First-principles data

Formula & Case & Method & r(Al–Br) for the bond made in the reaction [Å] & Mayer bond order for the aluminum–bromine bond established in the course of the reaction \\
\hline
pre-reaction complex of the gas-phase ligand exchange TaHBr₄ + AlH₃ → TaH₂Br₃ + AlH₂Br & multiplicity = 1 & ωB97X-D3(BJ) & 3.40 & 0.00 \\